Simulation summary

r2SCAN gives Mg at the Σ9 (114)[1-10] symmetric tilt grain boundary in bcc W (on W sites, solute coverage 4.69 atoms/nm²) a shortest magnesium-tungsten distance of 2.77 Å, a Bader charge of the Mg solute of 1.61 e and a Δδn (normal expansion, relative to clean GB) of 0.07 Å.